r2SCAN on HSE06 geometries predicts that Na on C's site in C [Fd-3m] (charge -1, spin 1, about C2v symmetry, nucleus: C with 4 C at 1.52 to 1.54 Å, 3.65 Å from the atom with the most spin, mean of 6 alike) (remark: in a test radical the isotropic part was over 25% off the all-electron value) has a ¹³C Fermi contact term a of 5.48 MHz and a ¹³C anisotropic hyperfine parameter b (A∥ = a + 2b) of 0.89 MHz.
r2SCAN on HSE06 geometries predicts that vanadium replacing silicon complexed with chlorine replacing carbon in 4H-SiC (4H polytype, charge -1, spin 3/2, on the hexagonal site of C and the hexagonal site of Si, about Cs symmetry, nucleus: C with 4 Si at 1.87 to 1.90 Å, 3.3 Å from the atom with the most spin, mean of 2 alike) (remark: in a test radical the isotropic part was over 25% off the all-electron value) has a ¹³C Fermi contact term a of 7.08 MHz and a ¹³C anisotropic hyperfine parameter b (A∥ = a + 2b) of 1.14 MHz.